{"formula": "GdDySe2I2", "sg": "Pmm2", "xc": "r2SCAN+rVV10", "formation energy [eV per atom]": -1.93}
{"formula": "NaNb4(PO4)6", "sg": "R-3", "xc": "r2SCAN meta-GGA", "formation energy [eV per atom]": -2.58}
{"formula": "Ta2Be17", "sg": "R-3m", "xc": "r2SCAN meta-GGA", "formation energy [eV per atom]": -0.20}
{"formula": "PuHfCl6", "sg": "C2/m", "xc": "r2SCAN+rVV10", "formation energy [eV per atom]": -2.22}
{"formula": "NaLi2Cl3", "sg": "I4/mmm", "xc": "r2SCAN meta-GGA", "formation energy [eV per atom]": -2.05}
{"formula": "Ca2Cu3As4", "sg": "Ibam", "xc": "r2SCAN meta-GGA", "formation energy [eV per atom]": -0.65}
{"formula": "YZrPd2", "sg": "P4/mmm", "xc": "r2SCAN meta-GGA", "formation energy [eV per atom]": -0.73}
{"formula": "Rb2SiTe3", "sg": "P-1", "xc": "r2SCAN+rVV10", "formation energy [eV per atom]": -0.79}
{"formula": "ScCo5Al4", "sg": "P4/mmm", "xc": "r2SCAN meta-GGA", "formation energy [eV per atom]": -0.45}
{"formula": "La3Cu2Zn", "sg": "Cmmm", "xc": "r2SCAN meta-GGA", "formation energy [eV per atom]": -0.18}
{"formula": "CuInGa", "sg": "P4/nmm", "xc": "r2SCAN meta-GGA", "formation energy [eV per atom]": -0.06}
{"formula": "Ta4Cu3", "sg": "P6/mmm", "xc": "r2SCAN meta-GGA", "formation energy [eV per atom]": 0.02}